Computed values

1. Cu2Al2Se3S in C2, Mg on Al's site: r2SCAN with HSE06 band edges transition level above valence band (0/-1) 0.12 eV, transition level below conduction band (0/-1) 2.34 eV
2. OII-HfO2, C_O, Wyckoff position 4c at (0.48, 0.25, 0.84): HSE06 (remark: further charges may be stable) transition level above valence band (+4/+2) 2.04 eV, transition level below conduction band (+4/+2) 2.94 eV, transition level above valence band (+2/0) 2.99 eV, transition level below conduction band (+2/0) 1.99 eV, transition level above valence band (0/-1) 3.03 eV, transition level below conduction band (0/-1) 1.95 eV